Simulation summary

[r2SCAN+rVV10] clean β2(2×4) reconstruction of InAs(001), reaction Ga(CH3)3(g) → Ga(CH3)2* + CH3* (dissociative adsorption) at the two atoms of one dimer (bare As and bare As), at a top dimer, A_cell = 2.96 nm²: interatomic distance of the newly created Ga-As bond in the reaction product = 2.49 Å, interatomic distance of the newly created C-As bond in the reaction product = 1.98 Å